Simulation summary

Compound & Case & Method & Remark & E$_{TS}$(covered) − E$_{TS}$(clean), both relative to the gas phase [eV] \\
\hline
loss of one H atom from adsorbed HCOOH to the Mo(321) surface, leaving COOH* and H*, at a C$_6$H$_6$ precoverage of 1.2 per nm² & 1.67 nm² of surface per periodic cell & rev-vdW-DF2 & this method missed its lab check on clean surfaces' barriers; the clean surface's cell may differ in width & -0.07 \\
the reaction Rh(acac)(cod)* → Rh(cyclo[CH2CH2CHCHCH2CHCHCH])(acac)* + H* on Rh(111) precovered with 4.5 C2H5 per nm² & 1.57 nm² cell, acac: acetylacetonate, cod: 1,5-cyclooctadiene & optB88-vdW//rev-vdW-DF2 & the same calculation in rev-vdW-DF2 missed its lab check on clean surfaces' barriers; it binds differently on the clean surface & 1.74 \\